Simulation summary

At the PBEsol level, CsZrBr3 (10-10) (P6_3/mmc) (thickness t = 13.8 Å) shows a work function Φ of 2.67 eV.